## Ir2CoNi [#119]
PET-OMat-S (machine-learned potential) results
bulk elastic modulus: 239 GPa

## Ti2Pd2SiGe [#26], 4 + 4 superlattice
PBEsol results
bulk elastic modulus: 175 GPa